First-principles data

ωB97M-V//r²SCAN+rVV10 run on fluorinated α-Al2O3 (0001) surface with an F coverage of 15.3 nm⁻², ligand transfer F* + SiCl3(CH3) → Cl* + SiFCl2(CH3), which hands Cl to a top Al atom (originally bonded to 3 O and 3 F), 1.37 nm² surface cell (remark: not checked against measurements; a surface atom is also pulled from its site) finished: reaction energy before product desorption, relative to the separated reactants = 1.59 eV
r²SCAN+rVV10 run on a bilayer of MoSSe (S-Mo-Se from the bottom) with its upper layer shifted 5/6 of the cell's long diagonal from AbA AbA stacking, sites lettered from the bottom, anions in capitals, AbA BcB is at 1/3 (remark: not checked against measurements) finished: E − E(AbA BcB) = 47.33 meV per unit cell, interlayer spacing d (between the facing atomic planes) = 3.532 Å, out-of-plane potential difference (top minus bottom, in vacuum) = 1418.0 mV
LAK on r²SCAN geometries run on amorphous mixed oxide of indium, gallium and zinc in the atomic proportions 1:2:1, O atom (bonded to 2 In and 1 Ga at 1.90 to 2.25 Å), sample 3, generated by quenching, no defect introduced (remark: such values missed their lab check; a learned potential made the glass) finished: ¹⁷O QCC (C_Q) = 4.51 MHz
a mean-field microkinetic model on rev-vdW-DF2 (worse than guessing on published processes) run on thermal ALD of Mo on Mo(111) from MoCl5, then N2H4, doses: 10 Pa for 2 s then 100 Pa for 10 s, with 5 s purges (remark: this model missed its lab check; saturation is unsure, as dense layers rebuild the surface; etching; that may be false, as this functional puts deposition too far uphill) finished: net GPC (Mo, 300 °C) = -0.96 atoms/nm², net GPC (Mo, 400 °C) = -1.1 atoms/nm²
optB88-vdW//rev-vdW-DF2 run on reaction Ru(cyclo[CH2CHCHCHCHCH])* → Ru* + cyclo[CH2CHCHCHCHCH]* on Ru(0001) precovered with 9.8 O per nm², surface cell area 1.02 nm² (remark: the same calculation in rev-vdW-DF2 missed its lab check on clean surfaces' barriers; the barrier may be too high, as the path starts above the reactants' lowest state; the layer rearranges into a higher form than its reference, and a lower one may exist; DFT didn't follow the whole path) finished: activation energy from the adsorbed reactant = 2.85 eV
r²SCAN on r²SCAN+rVV10 geometries run on bare W(110), surface W atom (bonded to H and 10 W; level with the adsorbate-free surface's top heavy atom; one of 3 alike) beside reacted Ta(NMe2)5 (split into C8H24N4Ta (on W) and C2H6N (on W)), coverage 0.88 per nm² (remark: other products may be lower) finished: Bader charge on W in the ground state = -0.03 e, Bader charge on core-ionised W, counting the hole's positive charge = -0.60 e, highest minus lowest initial-state W 4f7/2 core-level shift (CLS) among like atoms = 0.07 eV
ωB97M-V//ωB97X-D3(BJ) run on removal of one bromine atom from an isolated MoBr3 molecule to leave MoBr2 (remark: not checked against measurements) finished: bond dissociation energy (BDE) at 0 K = 3.19 eV
rev-vdW-DF2 run on the reaction Rh(cod)(Cp)* → Rh(cyclo[CCHCHCHCH])(cod)* + H* on Rh(111), cod: 1,5-cyclooctadiene finished: carbon-hydrogen distance in the activated complex (bond being broken) = 1.43 Å, rigid-slab imaginary frequency at the first-order saddle point, given as a positive number = 254 cm^-1, Q_ads^TS (Bader, net) = 0.15 e, zero-point energy correction to the forward activation energy = -0.13 eV
DFT-PBEsol run on P21/c monoclinic ZrO2 with 12.5% Al and 6.25% Si cation-site substitution and 3.12% compensating O-site vacancies, stress-free, Zr26Al4Si2O62 SQS supercell, one configuration (remark: not checked against measurements) finished: minimum pseudocubic lattice parameter = 5.090 Å, length of the middle pseudocubic axis = 5.103 Å, largest pseudocubic lattice parameter = 5.277 Å
DFT-r2SCAN run on NiSi in No. 62, F hopping between interstitial positions, on the way F takes a site of Si and pushes that atom out, at the highest saddle for diffusion along [010], F next to 2 Si and 2 Ni finished: vibrational quantum of F for the lower of two modes orthogonal to the reaction coordinate (rigid host) = 22 meV, ħω of F (stiffer of two modes perpendicular to the path, fixed host) = 47 meV
transition-state theory on r²SCAN+rVV10 run on NH2/NH-terminated amorphous Si3N4 (4.3 NH2/nm², 4.3 NH/nm²), reaction N-H* + MoO2Br2 → N-MoO2Br* + HBr at a full inhibitor layer of acetylacetone (enol) (bound by Hacac + NH2* → C5H7O2* + NH3; 3.4 per nm²), 1.16 nm² supercell, gas pressure 10 Pa (remark: not checked against measurements; a higher saddle may lie on the way; an unconfirmed saddle; its edge-sharing tetrahedra may be unusually reactive; one patch of a glass that a learned potential made; the slab has a lower form; with estimated vibrations) finished: activation energy for reaction out of the adsorbed state from the Arrhenius equation at 400 °C = 2.43 eV, log10 of the attempt frequency for reaction from the adsorbed state in s⁻¹ at 400 °C = 13.2, log10 k_fwd (k_fwd in s⁻¹, adsorbed reactant) at 400 °C = -5.0, log10 of the fraction of impinging molecules that react at 400 °C = -15.0
CCSD(T)//PBE0-D3(BJ) run on gas-phase reaction GeCl3(OMe) → GeCl2(OMe) + Cl finished: BDE_298 = 382.5 kJ mol⁻¹
rev-vdW-DF2//r²SCAN+rVV10 run on InMe3 adsorbed on Si(100)-(2×1), with one H on each dimer atom, coverage 0.85 per nm², intact (remark: not checked against measurements; at best metastable, as a reacted form is lower in r2SCAN+rVV10) finished: E_ads (negative for stable adsorption) = -0.46 eV
r²SCAN on HSE06 geometries run on alpha-quartz SiO2 in No. 154, Si vacancy, q = -1, S = 1/2, approximately C1 symmetry (remark: this charge is never the stable one) finished: summed spin population Σρ(O) = 1.00 electrons, summed spin population Σρ(Si) = 0.00 electrons
DFT-PBEsol run on Cu self-diffusion along the Σ5 (310)[001] symmetric tilt boundary in fcc Cu (remark: the same calculation in r2SCAN missed its lab check) finished: activation energy Q for diffusion parallel to [001], incl. any defect formation = 0.61 eV, activation energy Q for diffusion parallel to [1-30], incl. any defect formation = 1.04 eV, minimum activation energy over directions, referenced to bulk diffusion = -1.46 eV
r²SCAN on HSE06 geometries run on m-HfO2, pair made of an interstitial H atom and an interstitial N atom, charge +1, spin 1/2, about C1 symmetry, nucleus: O with 3 Hf at 2.05 to 2.16 Å, 2.4 Å from the atom with the most spin (remark: this charge is never the stable one) finished: ¹⁷O nuclear quadrupole coupling e²Qq/h = 0.56 MHz, net spin within the atom's Voronoi cell = 0.102 electrons
r²SCAN-D4//ωB97X-D3(BJ) run on gas-phase dissociative electron attachment e⁻ + P(NMe2)3 → P(NMe2)2 + NMe2⁻ (remark: not checked against measurements) finished: Eth (thermochemical, 0 K) = 2.19 eV
HSE06 (partly with r²SCAN force constants) + T-matrix and Boltzmann transport run on cubic BAs, Sb-on-B substitution, 1 × 10²⁰ cm⁻³ defects in the +1 charge state, 1 unpaired electron each, excluding scattering by free carriers (remark: the same calculation in r2SCAN missed its lab check on dopants that give free carriers; leaves out scattering by the defect's spin or reorientation; from a small supercell, whose images affect the defect strongly) finished: κL at 200 K = 136 W/m-K, κL at 400 K = 104 W/m-K, κL at 600 K = 88.6 W/m-K
r²SCAN+rVV10 run on amorphous SiOₓ with x = 1.75 (modelled as Si40O70), reaction Si-O + HF → Si-F + H-O of one molecule with one Si-O bond, at one 1.65 Å bond picked for a low transition state, with the attacked Si bonded to 3 O and 1 Si, and the leaving O to 2 Si at an angle of 135° to the bond, in the product (remark: the glass is a bond-switching model) finished: q_Bader(attacked Si) = 2.31 e, Bader charge q(O) of the leaving atom = -1.48 e, Bader charge of the molecule-derived F = -0.86 e, q_Bader(transferred H) = 0.68 e
ωB97M-V/SMD//B3LYP-D4 with no outer waters run on aqueous conversion of [Ru(C6H6O7)(H2O)4]⁺ (octahedral, doublet, ligand bound by 1 alcohol O and 1 carboxyl O, protonated at carboxyl O ×2) to [Ru(C6H6O7)(H2O)3]⁺ (octahedral, doublet, ligand bound by 1 alcohol OH and 2 carboxyl O, protonated at carboxyl O and coordinated alcohol O), balanced by liquid water; ligand, in any protonation state: citrate (remark: not checked against measurements) finished: standard Gibbs free energy change at 25 °C = -6.2 kJ mol⁻¹
rev-vdW-DF2 run on CH2CCH2 adsorbed on Si-terminated MnP-type RhSi(011) (axes b < a < c) (remark: this method missed its lab check on binding energies) finished: harmonic free energy of adsorption at 10 Pa and 200 °C = -0.44 eV, harmonic free energy of adsorption at 10 Pa and 300 °C = -0.16 eV, harmonic free energy of adsorption at 10 Pa and 400 °C = 0.11 eV
harmonic transition-state theory on RPBE//rev-vdW-DF2 run on CHNH* dissociation into CH* and NH* on Ni(111) finished: log10(kf/s⁻¹) at 200 °C = 3.6, log10(kf/s⁻¹) at 300 °C = 5.3, log10(kf/s⁻¹) at 400 °C = 6.4, log10 of the backward rate constant in site⁻¹ s⁻¹ at 300 °C and unit coverages = 1.3
r²SCAN+rVV10 run on bare TiN(100), reaction [C2H5O]* + Ru(EtCp)2 → EtCp* + [C2H5O]Ru(EtCp) (Ru(EtCp)2 = bis(ethylcyclopentadienyl)ruthenium) at a full inhibitor layer of ethanol (bound by EtOH → C2H5O* + ½ H2; 6.7 per nm²), less one molecule per cell,, 1.78 nm² cell (remark: not checked against measurements; a lower path may exist; from a constrained structure, not a true saddle) finished: transition-state energy relative to the separated reactants = 5.16 eV
DFT-HSE06 run on rutile SnO2 in No. 136, pair made of an Al-on-Sn substitution and the O vacancy, charge +2, spin 1/2, about Cs symmetry, nucleus: Al with 5 O at 1.79 to 2.03 Å, part of the defect, 2.03 Å from the atom with the most spin (remark: the isotropic part lacks core polarization) finished: aluminum-27 A-tensor principal value closest to zero = -14.3 MHz, intermediate-magnitude principal value of the ²⁷Al hyperfine tensor = -16.9 MHz, ²⁷Al principal hyperfine constant Aii (largest in magnitude) = -17.6 MHz
CCSD(T)//ωB97X-D3(BJ) run on the gas-phase dissociative electron attachment e⁻ + Ge(O)H → GeO + H⁻ (remark: not checked against measurements) finished: Eth (thermochemical, 0 K) = -0.15 eV
DD-PBE0 run on interstitial O in amorphous In-Ga-Zn oxide (In:Ga:Zn = 3:2:1), at a site where it rests at charge 0 as a peroxide ion, with O bonded to In at 2.15 Å, Zn at 2.17 Å, In at 2.55 Å, and O bonded to Ga at 1.88 Å, Zn at 2.19 Å (remark: a learned potential made the glass; not checked against measurements, and a related check on crystals missed; a single hole may be bound too weakly; one site in one model) finished: Ec − ε(0/−1) = 0.83 eV, Ec − ε(−1/−2) = 1.54 eV, ε(0/−1) − Ev = 2.44 eV, ε(−1/−2) − Ev = 1.73 eV
DFT-r2SCAN run on amorphous phase of InGaZnO4 (3 K/ps quench), O atom (bonded to 3 In and 1 Ga; 3.33 Å from the defect) at interstitial H (charge +1; as a hydroxyl; nearest metals Ga at 2.5 Å, Ga at 2.5 Å, In at 2.7 Å, In at 2.7 Å and In at 3.0 Å) (remark: such values missed their lab check; a learned potential made the glass) finished: ¹⁷O QCC (C_Q) = 1.22 MHz, asymmetry parameter η of the electric field gradient tensor = 0.71
r²SCAN+rVV10 run on wurtzite GaN with Lu on 25% of the cation sites, stress-free, one quasi-random Ga36Lu12N48 cell, single domain (remark: not checked against measurements) finished: elastic constant C11 = 281 GPa, elastic constant C12 = 136 GPa, elastic constant C13 = 119 GPa, elastic constant C33 = 260 GPa, elastic constant C44 = 76 GPa
CCSD(T)//ωB97X-D3(BJ) run on removal of one sulfur atom from an isolated IrS2 molecule to leave IrS (remark: not checked against measurements; some of this molecule's thresholds have a large triples correction) finished: bond dissociation energy (BDE) at 0 K = 4.08 eV
ωB97X-D3(BJ) run on gaseous Hf(SMe)4⁻, doublet, anion of: tetrakis(methanethiolato)hafnium finished: zero-point energy = 4.210 eV
LC-ωPBE-D3(BJ)/SMD//B3LYP-D4 run on the aqueous cleavage of the Ge-H bond of Ge(GeH3)(OH)2-H (a cluster model of germanium) by OH⁻, 3 further explicit waters, etchant at 1 mol/L, associative path (remark: this method missed its lab check; the change with temperature is unreliable; ωB97M-V's barriers for Ge and SiGe are far above those from measured etch rates) finished: log10 of the reaction rate per bond in 1/s from the Eyring equation at 80 °C with 1 M etchant = -4.3
LAK on r²SCAN geometries run on Mo-doped β-Ga2O3 (C2/m, 4.17% of Ga sites substituted, 1.6×10²¹ cm⁻³), neutral dopant in a periodic supercell, site coordinated by 6 O, undoped r2SCAN lattice parameters, without SOC (remark: not checked against measurements) finished: atom-projected weight of Mo at the conduction band edge EC = 1.0 %, minority-minus-majority spin splitting of the conduction band minimum (CBM) = 0.024 eV